First-principles data

We ran rev-vdW-DF2 on MoO(C2H5)F3* → MoOF3* + C2H5* on Mo(110) (remark: this method missed its lab check) and found that its ETS − EIS, with the adsorbed reactant as initial state is 0.48 eV.

When the reaction SiH4(g) + Cl* → H* + SiH3Cl(g) (exchange with a surface group; the two bonds swap partners) at a surface Si atom on Si(001)-(2×1)-Cl surface, one Ge atom located just below the surface reaction site (2.36 nm² cell) is calculated with rev-vdW-DF2//r2SCAN+rVV10 (remark: not checked against measurements; includes a rearrangement after desorption), the energy required to desorb the gaseous product is -0.10 eV.

We ran HSE06 on a Ga atom (bonded to 5 O at 1.88 to 2.06 Å; 4.1 Å into the amorphous In3GaZn2O8 from the interface) in a stack of Al2O3 on In3GaZn2O8 (both amorphous) (remark: one small model of the interface) and found that its ground-state IAO charge of Ga is 1.01 e.

When the reaction WF6* + SiH3* → WF5* + SiH3F* on Si-terminated tetragonal WSi2(112) is calculated with RPBE//rev-vdW-DF2 (remark: only an estimate, as no saddle converged), the transition-state energy relative to the separately adsorbed reactants is 0.69 eV.

When AlH(N(CH3)2)* → AlH* + N(CH3)2* on Al/Rh-terminated RhAl(110) is calculated with optB88-vdW//rev-vdW-DF2 (remark: this method puts whole depositions too far uphill), the ΔE of reaction with adsorbates at infinite separation is 0.71 eV.

We ran r2SCAN on an O atom (neighbours Zn at 2.01 Å (which has 4 O), Zn at 2.02 Å (4 O), In at 2.06 Å (4 O), Zn at 2.07 Å (4 O); 2.97 Å from the defect) at an O vacancy (charge +1; the missing O was bonded to 2 In and 2 Zn; nearest metals Zn at 2.0 Å, In at 2.3 Å, Zn at 2.5 Å, In at 2.9 Å and Zn at 3.3 Å) in a-InZnO (In:Zn = 1:5) (remark: not checked against measurements; a learned potential made the glass; it may ionize in a larger cell; this form is never the stable one in HSE06) and found that its one-third of the trace of the ¹⁷O hyperfine tensor is -76.0 MHz, its smallest-magnitude principal value of the ¹⁷O hyperfine tensor is -66.0 MHz, its principal ¹⁷O hyperfine coupling constant of intermediate magnitude is -66.0 MHz and its ¹⁷O HFC tensor principal value of greatest magnitude is -97.0 MHz.

When a Zn atom (bonded to 4 O; 2.50 Å from the defect) at interstitial H (charge -1; as a hydroxyl; nearest metals Zn at 2.5 Å, Ga at 2.7 Å, Ga at 2.8 Å, Zn at 2.8 Å and In at 2.9 Å) in amorphous InGaZnO4 generated with a cooling rate of 3 K/ps is calculated with LAK on r2SCAN geometries (remark: such values missed their lab check; a learned potential made the glass; metals trap two of the electrons, and in HSE06 such forms are almost never as stable as charge +1), the C_Q(⁶⁷Zn) is 28.4 MHz.

When the S_O defect in α-Al2O3 (No. 167) (net spin 0 μB at charge +2 and 1 μB at charge +1) is calculated with DD-r2SCAN + one-dimensional multiphonon theory with HSE06 coupling (remark: one charge is never the lowest (negative U); a lower electronic state was found; one vibration describes it poorly; such values missed their lab check badly, and real capture can be far faster), the direct multiphonon hole capture cross-section at 300 K, charge state +1 is 1.3e-17 cm².

When the gas-phase reaction BH2(SiH3) → BH + SiH4 is calculated with CCSD(T)//PBE0-D3(BJ) (remark: not checked against measurements), the reaction enthalpy ΔHr at T = 298 K is 304.1 kJ mol⁻¹.

When an isolated HfO2(011) slab of 5 cation layers cleaved from the bulk polar orthorhombic Pmn21 phase (indexed on a 3.4 × 5.1 × 3.8 Å cell, with 1 × (F⁻ added on the positive face and O replaced by F on the negative face) per 43 Å² cell) is calculated with r2SCAN+rVV10 (remark: not checked against measurements; it may have no barrier to the lower form; only metastable), the mean bond distance from F to its 2 nearest-neighbor cations at the surface the polarization points away from is 2.12 Å, the mean atoms-in-molecules (AIM) charge per F atom bonded to 2 cations at the negative (P−) polar face is -0.76 e, the mean bond distance from O to its 2 nearest-neighbor cations at the surface the polarization points away from is 1.97 Å, the mean atoms-in-molecules (AIM) charge per O atom bonded to 2 cations at the negative (P−) polar face is -1.23 e, the mean bond distance from O to its 3 nearest-neighbor cations at the surface the polarization points away from is 2.13 Å and the mean atoms-in-molecules (AIM) charge per O atom bonded to 3 cations at the negative (P−) polar face is -1.32 e.

When the reaction P=O + NH3 → P(NH2)-OH of one molecule with one P=O bond in glassy phosphosilicate network of composition Si32P4O74 with 0.125 P atoms per Si (at one 1.45 Å bond picked for a low transition state and for a low product, with the attacked P bonded to 4 O, and the double bond's O to 1 P) is calculated with PBE0-D3(BJ) on r2SCAN+rVV10 geometries (remark: the glass is a bond-switching model), the computed gamma-point energy gap of the simulation cell before exposure to the molecule is 7.79 eV, the computed Eg(Γ) of the cell in the reactant complex is 7.24 eV, the computed Eg(Γ) at the transition state is 7.11 eV and the computed supercell band gap at Γ in the product state is 7.45 eV.

When P42/nmc-phase HfO2 whose cation sites are 3.12% Ca and whose O sites are 1.56% vacant, the vacancies compensating the dopant (clamped to the polar phase's (111) plane at -3% biaxial strain, in its own lowest orientation, one quasi-random Hf31CaO63 cell) is calculated with r2SCAN+rVV10 (remark: this method missed its lab check; the tetragonal cell is distorted, and is tetragonal only on average), the direction-averaged clamped-strain static permittivity is 22.9, the clamped static out-of-plane κ for a fourfold axis about 55° to the film normal is 23.3, the lowest principal static κ at fixed strain is 16.2, the ε2^S (static, ε1^S ≤ ε2^S ≤ ε3^S, principal values) is 25.2 and the largest principal static εr at constant strain is 27.2.

We ran ωB97M-V//r2SCAN+rVV10 on the reaction O-H* + MoOCl4 → O-MoOCl3* + HCl on hydroxylated monoclinic ZrO2(-111), with 4.5 bridging OH per nm² (1.33 nm² cell) (remark: not checked against measurements) and found that its reaction energy from the separated reactants to the separated products is -2.58 eV.

We ran ωB97M-V/SMD//B3LYP-D4 with no outer waters on aqueous [Rh(OH)(H2O)5]²⁺ (octahedral, singlet) and found that its Wiberg index W_Rh–OH is 0.61, its lowest Rh–OH2 Wiberg bond index is 0.24 and its maximum Rh–OH₂ Wiberg bond index is 0.35.

When an added Co atom in a-SiO2 (mean over cells' lowest sites) is calculated with r2SCAN (remark: not checked against measurements; a learned potential made the glass), the (+2/+1) double donor level above the valence band is 1.88 eV, the (+1/0) donor level above the valence band is 3.89 eV and the (0/-1) acceptor level above the valence band is 4.77 eV.

We ran optB88-vdW//rev-vdW-DF2 on Al(CH3CH(CH2)CH3)Cp adsorbed on Al-terminated Al3Ta(110) (remark: the same calculation in rev-vdW-DF2 missed its lab check) and found that its formation energy with Al(s), CH4(g) and H2(g) as reference states is 7.05 eV.

We ran r2SCAN+rVV10 on a single Se atom on freestanding pristine hexagonal 2L-SiO2 (where it lands) (remark: within the noise) and found that its harmonic wavenumber ν̃ of the highest-frequency guest mode (rigid membrane) is 37 cm-1, its harmonic wavenumber ν̃ of the 2nd highest guest mode (rigid membrane) is 26 cm-1 and its harmonic frequency of the adsorbate's 3rd highest mode (substrate held fixed) is 19 cm-1.

When the aqueous cleavage of the Si-N bond of SiF3-N(SiH3)2 (a cluster model of silicon nitride) by H3PO4 with H3O⁺ (3 further explicit waters, etchant at 1 mol/L, its parts already together, associative path) is calculated with ωB97M-V/SMD//B3LYP-D4 (remark: this method missed its lab check; ωB97M-V's Si-N barriers are far below those from measured etch rates), the gas-phase electronic energy component of the Gibbs free energy of activation at 25 °C is -11.4 kJ mol⁻¹, the solvation contribution to the Gibbs free energy of activation (implicit solvent, 25 °C) is -9.5 kJ mol⁻¹, the ΔZPVE term in ΔG‡ (25 °C) is -3.2 kJ mol⁻¹, the thermal enthalpy contribution to the Gibbs free energy of activation at 25 °C is -0.8 kJ mol⁻¹ and the −TΔS contribution to ΔG‡ at 25 °C is 60.4 kJ mol⁻¹.

We ran B3LYP-D4/C-PCM with no outer waters on aqueous [Ru(C2O4)(OH)(H2O)3] (octahedral, doublet, ligand bound by 2 carboxyl O; ligand, in any protonation state: oxalate) and found that its highest ν_harm is 3800 cm-1.

We ran PBE0-D3(BJ) on gaseous [CrO2Cl2]2 and found that its coordination bond length Cr-O, central atom to ligand is 1.537 Å, its coordination bond length Cr-Cl, central atom to ligand is 2.102 Å, its IAO charge on the central Cr is 1.30 e, its q(Cr) of the central atom from Bader analysis is 2.01 e and its internuclear distance between the central atoms is 4.203 Å.

When gaseous CrI2 (name: chromium diiodide) is calculated with PBE0-D3(BJ)//ωB97X-D3(BJ) (remark: not checked against measurements), the ionisation energy (vertical) is 8.77 eV, the adiabatic ionization energy (rearranged cation) is 8.83 eV and the EA_adiab is 2.99 eV.

When the reaction iPr-dad* → CH3CH(CH3)NCHCHNC(CH3)CH3* + H* on Ni/Si-terminated NiSi(111) (iPr-dad: 1,4-diisopropyl-1,4-diazabutadiene) is calculated with harmonic transition-state theory on rev-vdW-DF2 (remark: this method missed its lab check on barriers), the log10 of the probability of reaction per surface impingement from the gas at 300 °C is 0.0.

When gaseous InI2 (name: indium diiodide) is calculated with r2SCAN-D4//ωB97X-D3(BJ) (remark: not checked against measurements; probably a little low, as the bonds to iodine come out too short), the vertical electron affinity (VEA) is 2.47 eV and the anion vertical electron detachment energy (VEDE) is 3.30 eV.

We ran r2SCAN-D4/SMD//B3LYP-D4 on aqueous Si–N bond cleavage by H2O, assisted by H3PO4, in the hydrogen-rich nitride or polysilazane cluster model SiH(NH2)2-NHSiH3 (3 further explicit waters, etchant at 1 mol/L, associative path) (remark: this method missed its lab check; probably overstates the barrier, as another protonated group would leave first; ωB97M-V's Si-N barriers are far below those from measured etch rates) and found that its ΔG‡(25 °C, largest rise from reactants or any earlier minimum, incl. off-path) is 58.9 kJ mol⁻¹ and its lg(k/s⁻¹) per bond from Eyring theory at 25 °C and c(etchant) = 1 mol/L is 2.5.

We ran r2SCAN with HSE06 band edges on interstitial Cu in zinc-blende AlAs (F-43m) (with the pure elements as reservoirs) (remark: a lower state may be missing; not checked against measurements) and found that its E_form (EF at midgap) is 1.32 eV and its stable charge state q at midgap EF is 1 e.

When the reaction Si-N + NH3 → Si-NH2 + H-N of one molecule with one Si-N bond in amorphous SiOCN with 11% H (modelled as Si40O40N18C10H14) (at one 1.77 Å bond picked as typical, with the attacked Si bonded to 1 O and 3 N, and the leaving N to 3 Si at angles of 119° and 122° to the bond) is calculated with r2SCAN+rVV10 (remark: barely checked against measurements; the glass is a bond-switching model; probably about 0.2 eV too low, to judge by coupled cluster on molecules; the highest of 2 saddles), the energy of the activated complex relative to the free gas and the bare glass is 2.58 eV and the transition-state energy above the molecule's lowest state beside the bond is 3.11 eV.

We ran PBEsol on a single Ru adatom at a B step of stepped Ru(0001) (triangular microfacet, every third step-edge site being W) (remark: the added element's arrangement is assumed) and found that its step-foot site energy referenced to the terrace is -0.771 eV.

We ran r2SCAN+rVV10 on GaCl3 adsorbed on the α-quartz SiO2 (0001) surface (9.7 geminal silanols nm⁻²) (coverage 0.70 per nm², intact) and found that its distortion energy of the surface on adsorption is 0.49 eV, its deformation energy of the adsorbate is 0.33 eV, its interaction energy of adsorbate and substrate frozen in their adsorbed geometries is -2.08 eV, its non-local dispersion part of the adsorption energy is -0.31 eV, its zero-point energy change upon adsorption (ΔZPE) is 0.03 eV and its ω_max of the adsorbate (harmonic) is 436 cm-1.

We ran ωB97M-V without VV10//ωB97X-D3(BJ) on gaseous PhSH (name: benzenethiol) and found that its total dipole moment is 1.05 D.

When the Au_Si defect in Si (in its lowest form at each charge) is calculated with HSE06 (remark: the spin is unsure; it may have changed its form), the ε(+1/0) − E_VBM for the lowest-energy orientation under [110] uniaxial stress at -1% strain is 0.226 eV.

When the reaction SiBrCl2* → SiBrCl* + Cl* on Si-terminated tetragonal MoSi2(112) is calculated with harmonic transition-state theory on optB88-vdW//rev-vdW-DF2 (remark: the same calculation in rev-vdW-DF2 missed its lab check on barriers; the saddle is mainly another motion than the bond's breaking), the log10 of the forward rate coefficient in s⁻¹ at 200 °C is 9.1, the log10 of the forward rate coefficient in s⁻¹ at 300 °C is 9.7, the log10 of the forward rate coefficient in s⁻¹ at 400 °C is 10.0 and the log₁₀(k_−1/s⁻¹), reverse step, per site with θ = 1 for each reacting adsorbate, T = 300 °C is 7.1.

We ran HSE06 on a Si atom (bonded to 4 O at 1.59 to 1.65 Å; 3.5 Å from the defect's centre; 2.2 Å into the amorphous SiO2 from the interface) at an O vacancy (charge 0; 1.2 Å into the amorphous Al2O3 from the interface) in a stack of Al2O3 on SiO2 (both amorphous) (remark: one small model of the interface) and found that its ground-state IAO charge of Si is 1.83 e.